## HfTaSe2Te2 (P-1), neutral Te-on-Se antisite (next to 2 Hf and 1 Ta), 24-atom cell
optPBE-vdW results
density of states within about 0.4 eV of the Fermi energy: 0.484 states/eV per atom

## Se₈TaZr₃, P_Se center (site 4 of 4) in a sheet, 6.25% P
PBEsol results
density of states within about 0.4 eV of the Fermi energy: 0.272 states/eV per atom

## MnCoPt6Pd2Ni2 (Pm)
HSE06 results
density of states within about 0.4 eV of the Fermi energy: 0.414 states/eV per atom
spin polarization P close to the Fermi level: -16.37 %
highest spin moment of any atom: 4.250 μ_B

## Mo₃S₄Se₂Te₂Ti (Cm, monoclinic)
vdW-DF results
density of states within about 0.4 eV of the Fermi energy: 0.482 states/eV per atom

## Ag₇Pd₂ (P3̄1m, trigonal)
HSE06 results
remark: doubtful
density of states within about 0.4 eV of the Fermi energy: 0.279 states/eV per atom

## Rh7Co (Fm-3m), Fe substituting for Co, 1 in 4
PBEsol results
remark: not the ground state
density of states within about 0.4 eV of the Fermi energy: 1.344 states/eV per atom
spin polarization P close to the Fermi level: 2.47 %
total spin moment m_s of the cell: 13.47 μ_B
highest spin moment of any atom: 3.024 μ_B

## L12 TaRh3 (Pm-3m), Fe substituting for Rh, 1 in 24
r²SCAN results
density of states within about 0.4 eV of the Fermi energy: 0.549 states/eV per atom
spin polarization P close to the Fermi level: 4.81 %
total spin moment m_s of the cell: 2.302 μ_B
highest spin moment of any atom: 2.701 μ_B

## Ga₃Y₂Zn (P3m1, trigonal), V_Ga⁰ center (site 1 of 3), 24-atom cell
r2SCAN+D3(BJ) results
density of states within about 0.4 eV of the Fermi energy: 0.434 states/eV per atom